Simulation summary

Q: What does transition-state theory on r2SCAN+rVV10 give for the reaction Si-O + H2S → Si-SH + H-O of one molecule with one Si-O bond in amorphous HfSiO4 (at one 1.63 Å bond picked for a low transition state, with the attacked Si bonded to 4 O, and the leaving O to 1 Si and 1 Hf at an angle of 121° to the bond) (remark: not checked against measurements; a learned potential made the glass; other bonds change too; may be several orders of magnitude too high; the search is unsure in glasses with a metal; the highest of 2 saddles; rough, as the saddle's unstable mode wasn't resolved; no tunnelling or back reaction)?
A: The log10 of the number of reactions per bond per second at 25 °C when equilibrated with the gas at 1 bar is -14.8.